Computed values

r2SCAN meta-GGA predicts that monoclinic bismuth zinc ruthenium oxide (Bi₆Zn₂Ru₈O₂₇) (C2) has a net spin moment (with spin-orbit coupling) of 0.16 μB per formula unit.
r2SCAN meta-GGA gives hexagonal yttrium tin telluride (Y₁₀Sn₃Te₃) (P-62m) a net spin moment (with spin-orbit coupling) of 2.98 μB per formula unit.
r2SCAN meta-GGA gives orthorhombic yttrium nickel antimonide (Y₂NiSb) (Pnma) a net spin moment (with spin-orbit coupling) of 0.57 μB per formula unit.
r2SCAN meta-GGA predicts that cubic Sc₇Hf intermetallic (Fm-3m) has a net spin moment (with spin-orbit coupling) of 2.16 μB per formula unit.
r2SCAN meta-GGA predicts that monoclinic La₈Rh₃Ir₂ intermetallic (C2/m) has a net spin moment (with spin-orbit coupling) of 0.33 μB per formula unit.
r2SCAN meta-GGA gives monoclinic La₈Au₂In intermetallic (C2/m) a net spin moment (with spin-orbit coupling) of 2.02 μB per formula unit.
r2SCAN+U predicts that monoclinic Li₄Nb₃V₃Sb₂O₁₆ (Cm) has a net spin moment (with spin-orbit coupling) of 2.00 μB per formula unit.
r2SCAN meta-GGA predicts that cubic scandium gold carbide (Sc₃AuC) (Pm-3m) has a net spin moment (with spin-orbit coupling) of 1.13 μB per formula unit.
r2SCAN meta-GGA predicts that tetragonal strontium titanium iridium oxide (Sr₃TiIrO₇) (I4mm) has a net spin moment (with spin-orbit coupling) of 0.55 μB per formula unit.
r2SCAN meta-GGA predicts that Y3Sc3IrSi2 (P-62m) has a net spin moment (with spin-orbit coupling) of 1.25 μB per formula unit.
r2SCAN+U predicts that AgMn2PaO6 (R3) has a net spin moment (with spin-orbit coupling) of 8.00 μB per formula unit.
r2SCAN meta-GGA predicts that tetragonal HfNi₁₅ intermetallic (P4/mmm) has a net spin moment (with spin-orbit coupling) of 9.29 μB per formula unit.
r2SCAN meta-GGA predicts that La2Rh4SbAs3 (P-4m2) has a net spin moment (with spin-orbit coupling) of 0.80 μB per formula unit.
r2SCAN+rVV10 predicts that hexagonal Ta₂SeS₃ (P-6m2) has a net spin moment (with spin-orbit coupling) of 0.89 μB per formula unit.
r2SCAN+U predicts that monoclinic thallium manganese oxide (TlMn₄O₈) (C2/m) has a net spin moment (with spin-orbit coupling) of 12.99 μB per formula unit.
r2SCAN meta-GGA predicts that tetragonal ScHf₂Ni₉ intermetallic (P4/mmm) has a net spin moment (with spin-orbit coupling) of 0.26 μB per formula unit.
r2SCAN+rVV10 predicts that monoclinic Fr₃Rb₂(O₂)₄ (C2/m) has a net spin moment (with spin-orbit coupling) of 2.99 μB per formula unit.
r2SCAN meta-GGA predicts that monoclinic scandium rhodium antimonide (Sc₄RhSb) (P2₁/m) has a net spin moment (with spin-orbit coupling) of 1.85 μB per formula unit.
r2SCAN meta-GGA gives Cs2KPa2O7 (I4/mmm) a net spin moment (with spin-orbit coupling) of 0.00 μB per formula unit.
r2SCAN+rVV10 gives monoclinic Sr₆As₂PTe (P2₁/c) a net spin moment (with spin-orbit coupling) of 0.97 μB per formula unit.
r2SCAN+rVV10 predicts that orthorhombic La₅Ge₂Bi₂ (Cmce) has a net spin moment (with spin-orbit coupling) of 0.78 μB per formula unit.
r2SCAN meta-GGA gives rhombohedral UB₂C (R-3m) a net spin moment (with spin-orbit coupling) of 0.67 μB per formula unit.
r2SCAN+U gives BiMn7O12 (C2/m) a net spin moment (with spin-orbit coupling) of 27.98 μB per formula unit.
r2SCAN+rVV10 predicts that La3SbAsO (P21/m) has a net spin moment (with spin-orbit coupling) of 0.14 μB per formula unit.
r2SCAN meta-GGA gives Sc5MgBi3 (P63/mcm) a net spin moment (with spin-orbit coupling) of 4.10 μB per formula unit.
r2SCAN meta-GGA predicts that monoclinic Ni₆AuZn₂ intermetallic (C2/m) has a net spin moment (with spin-orbit coupling) of 2.41 μB per formula unit.
r2SCAN meta-GGA predicts that trigonal Ti₂Au₃Zn intermetallic (P-3m1) has a net spin moment (with spin-orbit coupling) of 1.49 μB per formula unit.
r2SCAN meta-GGA predicts that orthorhombic HfZrNiCu intermetallic (Amm2) has a net spin moment (with spin-orbit coupling) of 0.46 μB per formula unit.
r2SCAN meta-GGA predicts that trigonal hafnium zirconium nitride (HfZrN) (P3m1) has a net spin moment (with spin-orbit coupling) of 0.21 μB per formula unit.
r2SCAN meta-GGA predicts that orthorhombic lanthanum platinum silicide (La₃PtSi₂) (Pnma) has a net spin moment (with spin-orbit coupling) of 0.83 μB per formula unit.
r2SCAN+rVV10 gives rhombohedral thallium lanthanum chloride (TlLa₇Cl₁₂) (R-3) a net spin moment (with spin-orbit coupling) of 2.00 μB per formula unit.
r2SCAN meta-GGA gives rhombohedral rubidium gold sulfide (Rb₁₀Au₄S) (R-3m) a net spin moment (with spin-orbit coupling) of 2.92 μB per formula unit.